Computed values

* FeNi2Ir (space group Pmmn): DFT (r2SCAN) Bader partial charge averaged over Fe sites 0.68 e, Bader partial charge averaged over Ni sites 0.04 e, Bader partial charge averaged over Ir sites -0.75 e